Computed values

AgHg2AsBr2 (No. 122) | r²SCAN+rVV10 | ρ: 6.91 g cm⁻³ | E_hull (compound itself excluded from the hull): 46 meV/atom | E_coh per atom: 2.08 eV atom⁻¹
Pa3Ir intermetallic (No. 63) | DFT (r2SCAN) | ρ: 15.77 g cm⁻³ | E_coh per atom: 6.95 eV atom⁻¹ | N(E_F): 1.636 per eV per atom
Na2POS2 (No. 12) | r²SCAN+rVV10 | ρ: 2.28 g cm⁻³ | E_hull (compound itself excluded from the hull): 73 meV/atom | E_coh per atom: 3.86 eV atom⁻¹
scandium iridium chloride (Sc7IrCl12) (No. 148) | r²SCAN+rVV10 | ρ: 3.34 g cm⁻³ | E_hull (compound itself excluded from the hull): 11 meV/atom | E_coh per atom: 4.81 eV atom⁻¹
Hg2SeS (No. 160) | HSE06+D3 | ρ: 8.01 g cm⁻³ | E_hull (compound itself excluded from the hull): 13 meV/atom
LiBF4 (lithium fluoroborate) (No. 4) | DFT (r2SCAN) | ρ: 2.50 g cm⁻³ [experiment: LiBF4 (P3121): density 1.967 g/cm³]
K2TiOF4 (No. 99) | r²SCAN+rVV10 | ρ: 2.78 g cm⁻³ | E_hull (compound itself excluded from the hull): 40 meV/atom | E_coh per atom: 5.04 eV atom⁻¹
rubidium lanthanum sulfide (RbLaS2) (No. 166) | r²SCAN+rVV10 | ρ: 3.95 g cm⁻³ | E_hull (compound itself excluded from the hull): -144 meV/atom | E_coh per atom: 4.99 eV atom⁻¹
scandium ruthenium silicide (ScRu2Si2) (No. 139) | DFT (r2SCAN) | ρ: 6.43 g cm⁻³ | E_hull (compound itself excluded from the hull): 26 meV/atom | E_coh per atom: 6.04 eV atom⁻¹ | N(E_F): 0.48 per eV per atom
AsO2 (Pnma) | DFT (r2SCAN) | ρ: 4.24 g cm⁻³ | E_hull (compound itself excluded from the hull): -6 meV/atom | E_coh per atom: 4.09 eV atom⁻¹
NiRhIr6 intermetallic (No. 225) | DFT (r2SCAN) | ρ: 19.72 g cm⁻³ | E_hull (compound itself excluded from the hull): 39 meV/atom | E_coh per atom: 6.58 eV atom⁻¹ | N(E_F): 0.79 per eV per atom
zirconium molybdenum sulfide (Zr3Mo2S10) (No. 149) | r²SCAN+rVV10 | ρ: 4.04 g cm⁻³ | E_hull (compound itself excluded from the hull): 10 meV/atom | E_coh per atom: 5.51 eV atom⁻¹